DFT results

1. RuO4 adsorbed on TiN(111) with O occupying all sites of the next N layer, adsorbed without dissociation, 1.08/nm²: rev-vdW-DF2 (remark: an idealized termination; a bond of the surface opens) shortest bond length between an O atom of the adsorbate and an Ti atom of the surface 1.76 Å